compound & symmetry & system & theory & remark & result \\
\hline
Ti(CH3)Cl2 adsorbed on Al-terminated Al3Ti(110) & - & - & rev-vdW-DF2 & - & minimum Ti(ads)-Ti(surf) bond distance 2.64 Å; shortest interfacial Ti–Al bond, adsorbate Ti to surface Al 2.74 Å; shortest interfacial C–Al bond, adsorbate C to surface Al 2.15 Å; shortest interfacial Cl–Al bond, adsorbate Cl to surface Al 2.40 Å; Ti-C bond length of the adsorbed species 2.31 Å; longest intra-adsorbate C-H bond length 1.12 Å \\
amorphous Ga-Zn-O with Ga:Zn = 1:2 & - & Ga atom (bonded to 4 O; 3.69 Å from the defect) at an O vacancy holding one H (charge -1; as H on metal; the missing O was bonded to 2 Ga and 1 Zn; nearest metals Ga at 1.6 Å, Ga at 1.7 Å, Zn at 2.1 Å, Zn at 2.6 Å and Zn at 3.5 Å) & LAK on r2SCAN geometries & such values missed their lab check; a learned potential made the glass; metals trap two of the electrons, and in HSE06 such forms are almost never as stable as charge +1 & gallium-71 quadrupolar coupling C_Q 20.0 MHz \\
surface reaction SiH$_{4}$(a) → SiH$_{3}$(a) + H(a) on the Si termination of hexagonal MoSi$_{2}$(10$\bar{1}$1) & - & - & RPBE//rev-vdW-DF2 & the saddle is mainly another motion than the bond's breaking & E$_{a}$,app (from the gas-phase reactant) 0.50 eV \\
the gas-phase dissociation HNEt2 → CH3CH2NHCH2 + CH3 & - & parent molecule: diethylamine & r2SCAN-D4//ωB97X-D3(BJ) & not checked against measurements & bond dissociation energy at 0 K 3.11 eV \\
7 at.% F-doped silica glass (SiOF) modeled as Si$_{36}$F$_{8}$O$_{68}$ & - & one Ar atom & rev-vdW-DF2 on r2SCAN+rVV10 geometries & not checked against measurements; the glass is a bond-switching model & 5-cell median of the bottleneck energy on the easiest permeation path through the glass, relative to the permeant in vacuum 0.74 eV; energy barrier for diffusion along the easiest path through the glass (highest point minus lowest-energy site, median of 5 supercells) 0.96 eV \\
gaseous GeCl3(NH2) & - & name: aminotrichlorogermane & PBE0-D3(BJ)//ωB97X-D3(BJ) & not checked against measurements & vertical IE 10.59 eV; IP_ad 9.79 eV; adiabatic electron affinity EA_ad 1.50 eV; vertical detachment energy of the anion 3.35 eV \\
*Mo(NH$_{2}$)I$_{3}$ + *H → *Mo(NH$_{2}$)I$_{2}$ + *HI over Mo/N-terminated β-phase Mo$_{2}$N(001) & - & - & RPBE//rev-vdW-DF2 & this method puts whole depositions too far uphill; the program warned about an electronic state; close to its periodic image, so may depend on the cell's size & reaction energy at infinite separation of the adsorbed species 1.65 eV \\
one Ca atom on a free-standing h-BN sheet, one layer thick, with a 21.8° grain boundary built from 5-7 dislocation cores with B-B bonds & - & - & r2SCAN+rVV10 & this method missed its lab check & E$_{ads}$ at the most favorable site, referenced to the isolated atom, positive for binding 0.75 eV; relative energy of the permeation transition state (reference: isolated atom) 4.37 eV; formation energy at the most stable site, referenced to bulk Ca 1.49 eV; energy at the through-sheet saddle point with respect to bulk calcium 6.61 eV; energy relative to an adatom on the pristine sheet at its deepest site -0.55 eV; energy at the top of the pass-through path measured from the adatom state on the pristine monolayer 4.57 eV \\
diamond (carbon) & - & substitutional molybdenum impurity, defect conc. 1E20/cm³, zero charge, 2 unpaired e⁻ & PBEsol (partly with r2SCAN force constants) + T-matrix and Boltzmann transport & the same calculation in r2SCAN missed its lab check; leaves out scattering by the defect's spin or reorientation; from a small supercell, whose images affect the defect strongly & lattice thermal conductivity at room temperature with defect scattering from the mass difference only 556 W m-1 K-1; LTC at room temperature with the defect modelled solely by changes in interatomic force constants 668 W m-1 K-1 \\
β-Si3N4 & P63/m & Ge on N's site, charge +2, spin 1/2, on the N site with 3 Si at a mean 1.73 Å, about C1 symmetry, nucleus: Ge with 1 N at 2.07 Å and 3 Si at 2.23 to 2.35 Å, part of the defect and with the most spin & r2SCAN on HSE06 geometries & this charge is never the stable one & C$_{Q}$(⁷³Ge) 165 MHz; Voronoi spin population of the atom 0.319 electrons \\
boron carbide (B$_{4}$C) & Cm, no. 8 & tin dopant on a carbon site, Wyckoff 2a site, 6-fold coordinated by B, mean neighbour distance 1.74 Å & r2SCAN meta-GGA & this charge state isn't settled & nearest-neighbour distance d$_{NN}$ of Sn (neighbour: B), charge +1 1.91 Å; displacement of Sn from the lattice site in charge state +1 0.36 Å \\
gas-phase dissociative electron attachment e⁻ + AlCl(OMe) → AlCl + OCH3⁻ & - & - & ωB97M-V//ωB97X-D3(BJ) & not checked against measurements & thermochemical threshold at 0 K 1.11 eV \\
wurtzite GaN with Mg on 8.33% of the cation sites and Zr on 8.33% of the cation sites & - & (0001) film at 0% biaxial strain, one quasi-random Ga40Mg4Zr4N48 cell & r2SCAN+rVV10 & - & (Z*$_{11}$ + Z*$_{22}$)/2 of N, mean, with axis 3 along c -2.69 e; mean Born dynamical charge of N along [0001] or [001] (c axis) -2.86 e \\
abstraction reaction PtCl2(CO)2 + CH3 → PtCl(CO)2 + CH3Cl in the gas phase & - & - & ωB97X-D3(BJ) & - & bond length r(Pt–Cl) (reactant 1, reacting bond) 2.28 Å; Mayer bond order in reactant 1 of the Pt–Cl bond involved in the reaction 0.81; atomic charge of Pt in the first reactant from Hirshfeld population analysis 0.33 e \\
HfZrO4 & Pc & Al on Zr's site, polar orthorhombic phase, Hf and Zr in alternate (001) planes, charge +1, spin 1, about C1 symmetry, nucleus: O with 2 Hf at 2.02 to 2.21 Å and 1 Zr at 2.15 Å, 2.65 Å from the atom with the most spin & DD-PBE0 on HSE06 geometries & a lower, rearranged state exists & Fermi contact hyperfine coupling a$_{iso}$ of ¹⁷O -4.53 MHz; anisotropic ¹⁷O hyperfine coupling constant b (A∥ = a + 2b) -5.53 MHz; electric quadrupole interaction constant eQV_zz/h of O-17 1.82 MHz; Voronoi spin population of the atom 0.064 electrons \\
monoclinic gallium(III) oxide & - & native oxygen interstitial neighboring an aluminum dopant on a gallium site, -1 charge state, spin-1/2, at the Ga site with 6 O neighbors at an average distance of 2.00 Å, near-C1 symmetry & DD-PBE0 on HSE06 geometries & this charge is never the stable one & net unpaired spin on all aluminum atoms combined 0.00 electrons; net unpaired spin on all gallium atoms combined -0.03 electrons; net unpaired spin on all oxygen atoms combined 1.03 electrons \\
SiI(CH$_{3}$)$_{3}$/Mo(110) & - & - & optB88-vdW//rev-vdW-DF2 & the same calculation in rev-vdW-DF2 missed its lab check & surface binding energy of the adsorbate, E$_{b}$ (negative if bound) -1.17 eV; ΔE$_{f}$ [CH$_{4}$(g)/SiH$_{4}$(g)/HI(g)/H$_{2}$(g) reference] -1.40 eV \\
a-InGaZnO (In:Ga:Zn = 1:3:6) with one O atom replaced by F & - & O site originally coordinated by two Ga (1.87, 1.92 Å), Zn (2.02 Å) and In (2.42 Å), E$_{F}$ at the CBM, referenced to ½F$_{2}$ and ½O$_{2}$ & r2SCAN meta-GGA & a learned potential made the glass; not checked against measurements; one site in one model; may include the glass's own relaxation; the ion has left its site, so it's more like an interstitial near a neutral vacancy & E$_{form}$, charge state -1 0.89 eV \\
Ir & Fm-3m & under a constant hydrostatic tension of 2 GPa, in tension along [100], other stresses relaxed, stress and strain counted from the hydrostatic state & r2SCAN meta-GGA & - & strain enthalpy at 1% tensile strain 2.2 meV atom⁻¹; strain enthalpy at 2.5% tensile strain 13.2 meV atom⁻¹; strain enthalpy at 5% tensile strain 50.8 meV atom⁻¹; strain enthalpy at 7.5% tensile strain 109.0 meV atom⁻¹; strain enthalpy at 10% tensile strain 184.0 meV atom⁻¹ \\
H-terminated Ge(001)-(2×1) & - & reaction H* + H* → H2(g) (recombinative desorption) with one atom from each of two neighbouring top atoms that aren't dimerised (GeH-H and GeH-H), surface supercell of 2.56 nm² & r2SCAN+rVV10 & not checked against measurements & E$_{rxn}$ to fully separated products -0.02 eV; energy of reaction to the adsorbed products (desorption not included) -0.03 eV; desorption energy of the volatile product 0.01 eV \\
missing O atom with 2 H atoms added, near the boundary of monoclinic HfO$_{2}$(001) on amorphous SiO$_{2}$ & - & interface 2, 0.5 Å deep in the monoclinic HfO$_{2}$ & HSE06 hybrid DFT & one site in one model; a metastable level; the passivant doesn't stay bonded at the defect; a nearby site is lower; a lower state of another sort isn't counted; includes a wider rearrangement of the stack; this method missed its lab check & defect level (+4/+3) measured from the valence band edge of monoclinic HfO$_{2}$ 2.81 eV; defect level (+3/+2) measured from the valence band edge of monoclinic HfO$_{2}$ 1.54 eV \\
amorphous In-Zn-O with In:Zn = 2:1 & - & Zn atom (bonded to 4 O; 1.87 Å from the defect) at an O vacancy (charge +2; the missing O was bonded to 3 In and 1 Zn; nearest metals Zn at 1.9 Å, In at 2.1 Å, In at 2.4 Å, In at 2.9 Å and In at 3.3 Å) & r2SCAN meta-GGA & such values missed their lab check; a learned potential made the glass; includes a lasting rearrangement of the glass & nuclear quadrupole coupling constant C_Q of ⁶⁷Zn -11.4 MHz; asymmetry parameter η of the electric field gradient tensor 0.80 \\
gas-phase reaction Sr(NEtMe)2 → SrH(NEtMe) + MeN=CHMe & - & - & transition-state theory on r2SCAN-D4//PBE0-D3(BJ) & not checked against measurements; the saddle lies below the separated products & log10 of the high-pressure-limit rate constant in s⁻¹ at 200 °C 2.7; log10 of the high-pressure-limit rate constant in s⁻¹ at 300 °C 5.8; log10 of the high-pressure-limit rate constant in s⁻¹ at 400 °C 7.4 \\
Si–N bond cleavage by HF together with H$_{3}$O⁺ in the silicon nitride cluster model Si(NH$_{2}$)$_{2}$(OH)-NH$_{2}$ in aqueous solution & - & extra explicit H2O: 3, etchant: 1 mol/L, preassociated, mechanism: associative & LC-ωPBE-D3(BJ)/SMD//B3LYP-D4 & this method missed its lab check; another path, with a much lower barrier, may be taken instead; ωB97M-V's Si-N barriers are far below those from measured etch rates & effective activation Gibbs energy at 25 °C (maximum rise above the lowest preceding minimum, reactants included) 53.3 kJ mol⁻¹; log10(k$_{Eyring}$/s⁻¹) per bond at 25 °C with 1 mol/L pre-associated etchant 3.5 \\
a 3-atom Cu cluster on Ag(111) & - & lowest form found, unreacted with the surface & r2SCAN+rVV10 & this method missed its lab check & −E$_{form}$ per atom of the adsorbed cluster, relative to isolated adatoms (positive = stable) 0.29 eV; single-atom removal energy, referenced to an isolated adatom on the surface 0.62 eV; formation energy per metal atom (reference: bulk metal) 1.09 eV; per-atom atomization energy of the supported cluster, to free atoms and the bare surface 3.05 eV \\
abstraction CoCl$_{2}$(g) + H(g) → CoCl(g) + HCl(g) & - & - & PW6B95-D3(BJ)//ωB97X-D3(BJ) & the same calculation in ωB97M-V missed its lab check on activation energies; the saddle lies below the separated products & Δ‡H at 298 K (triplet PES, referenced to separated reactants) -105.8 kJ mol⁻¹ \\
HCHO on Al-terminated Al$_{3}$Ta(110) & - & - & optB88-vdW//rev-vdW-DF2 & the same calculation in rev-vdW-DF2 missed its lab check on binding energies & free energy of adsorption with harmonic vibrational contributions at 200 °C and 10 Pa -0.33 eV; free energy of adsorption with harmonic vibrational contributions at 300 °C and 10 Pa -0.07 eV; free energy of adsorption with harmonic vibrational contributions at 400 °C and 10 Pa 0.19 eV \\
the gas-phase reaction PH2(vinyl) → PH + C2H4 & - & - & transition-state theory on CCSD(T)//PBE0-D3(BJ) & not checked against measurements; the products need a change of spin & log10 of the high-pressure-limit rate constant in s⁻¹ at 200 °C -9.4; log10 of the high-pressure-limit rate constant in s⁻¹ at 300 °C -5.4; log10 of the high-pressure-limit rate constant in s⁻¹ at 400 °C -2.6 \\
silicon (Si) & - & iron interstitial neighboring a substitutional germanium impurity, charge state +1, total spin 3/2, point group approx. Cs & PBEsol on HSE06 geometries & - & net unpaired spin on all iron atoms combined 2.08 electrons; net unpaired spin on all germanium atoms combined 0.00 electrons; net unpaired spin on all silicon atoms combined 0.92 electrons \\
clean (110) facet of W & - & reaction [C4H10O3P]H* + Hf(MeCp)2Me(OMe) → [C4H10O3P]Hf(MeCp)2(OMe)* + CH4 (Hf(MeCp)2Me(OMe) = methoxo(methyl)bis(methylcyclopentadienyl)hafnium) at a full inhibitor layer of butylphosphonic acid (bound by BuPO3H2 → PC4H10O3* + ½ H2; 5.4 per nm²), less one molecule per cell,, supercell area of 1.48 nm² & r2SCAN+rVV10 & not checked against measurements; the reference layer relaxed to a lower form & transition-state energy referenced to the reactants at infinite separation 1.06 eV; activation barrier from the adsorbed state 1.70 eV \\
zinc-blende Ge$_{0.5}$Si$_{0.5}$ & F$\bar{4}$3m, no. 216 & erbium dopant on a germanium site & DD-RSH-CAM & this method missed its lab check & maximum stable charge state, q$_{max}$ 1 e; lowest charge state that is stable -1 e \\
ordered In$_{0.125}$Al$_{0.875}$N & Cm, no. 8 & tungsten interstitial, ordered alloy & DD-RSH-CAM & - & nearest-neighbour distance d$_{NN}$ of W (neighbour: N), charge +6 1.80 Å; nearest-neighbour distance d$_{NN}$ of W (neighbour: N), charge +4 1.80 Å; nearest-neighbour distance d$_{NN}$ of W (neighbour: N), charge +3 2.10 Å; nearest-neighbour distance d$_{NN}$ of W (neighbour: N), charge +2 2.12 Å; nearest-neighbour distance d$_{NN}$ of W (neighbour: N), charge +1 2.24 Å; nearest-neighbour distance d$_{NN}$ of W (neighbour: N), charge 0 1.86 Å \\